Computed values

| formula | case | theory | remark | ½(σ_11 + σ_22) in the film plane (positive when tensile) [GPa] |
|---|---|---|---|---|
| perovskite SrTiO3 with 4 Ca for Sr in 8 formula units | one quasi-random cell, (111) film at 0% biaxial strain, space group P1 | LDA | not checked against measurements | 0.2 |